formula & system & theory & remark & shortest distance from the molecule's C to the surface's H [Å] & height of the precursor's Ru above the undisturbed layer's top heavy atom [Å] & net Bader charge of the adsorbed molecule [e] \\
\hline
amorphous Si3N4 with 4.3 NH2 and 4.3 NH per nm² & bis(ethylcyclopentadienyl)ruthenium adsorbed on a full inhibitor layer of HCOOH (bound by HCOOH + NH2* → CHO2* + NH3; 4.3 per nm²), less one molecule per cell,, 1.16 nm² cell & r²SCAN+rVV10 & crowded by its periodic images; one patch of a glass that a learned potential made; the slab has a lower form & 2.45 & 1.8 & 0.03 \\